When HgSn2Se2Te [P3m1] is calculated with BEEF-vdW, the atomic volume is 29 A^3/atom.